[ωB97M-V//ωB97X-D3(BJ)] dissociation of gaseous SiH2F⁺ into SiHF and H⁺ (remark: not checked against measurements): dissociation energy at 0 K = 7.82 eV
[ωB97M-V//ωB97X-D3(BJ)] the gas-phase dissociation RhI3⁻ → RhI2⁻ + I (remark: not checked against measurements; unsure, as CCSD(T) disagrees; includes a large, rough spin-orbit shift; a ground state's spin is unsure): dissociation energy at 0 K = 1.61 eV